Simulation summary

Q: What does rVV10 give for cubic TiC (Fm-3m, #225) (fixed HfC cell)?
A: The elastic constant C44 is 126.8 GPa, the Poisson's ratio (Hill average) is 0.131, the longitudinal speed of sound in a polycrystal is 7.177 km/s, the transverse speed of sound in a polycrystal is 4.677 km/s and the elastic Debye temperature is 652.5 K.
When unstrained TiC (rock salt, Fm-3m) is measured, the Poisson's ratio is 0.182.

Q: What does PET-OMat-S (machine-learned potential) give for trigonal In3PBi2 (P3m1, #156)?
A: The elastic constant C44 is 13.28 GPa, the Poisson's ratio (Hill average) is 0.299, the longitudinal speed of sound in a polycrystal is 2.974 km/s, the transverse speed of sound in a polycrystal is 1.593 km/s and the elastic Debye temperature is 161.3 K.